Formula  Symmetry  Functional  Enthalpy of formation [eV/atom]
Mo₃CoGe₈  No. 12  DFT-r2SCAN  0.05